Calculated properties

Q: What does r²SCAN give for Ni3Sb2S2 in C2/m, no. 12?
A: The magnetization M is 0.00 μ_B/atom.

Q: What does r2SCAN+rVV10 give for CsBa4Sr2TiRu4O18 in P-3m1, no. 164?
A: The atomic volume is 15.2 A^3/atom.